First-principles data

Formula  Space group  Method  Result
BaAsN  C2/m  r2SCAN+rVV10  N_5d(EF) of Ba in states/(eV·Ba atom) 0.31; N_4s(EF) of As in states/(eV·As atom) 0.007; N_4p(EF) of As in states/(eV·As atom) 0.65; N_2p(EF) of N in states/(eV·N atom) 0.26
Cr3Sn2Se6  C2/m  r2SCAN  N_3d(EF) of Cr in states/(eV·Cr atom) 0.59; N_5s(EF) of Sn in states/(eV·Sn atom) 0.034; N_5p(EF) of Sn in states/(eV·Sn atom) 0.30; N_4p(EF) of Se in states/(eV·Se atom) 0.12
Nd5Ir3  P4/ncc  r2SCAN  N_5d(EF) of Nd in states/(eV·Nd atom) 0.82; N_5d(EF) of Ir in states/(eV·Ir atom) 0.25
SmCuSi  P6_3/mmc  r2SCAN  N_5d(EF) of Sm in states/(eV·Sm atom) 0.89; N_3d(EF) of Cu in states/(eV·Cu atom) 0.078; N_3p(EF) of Si in states/(eV·Si atom) 0.20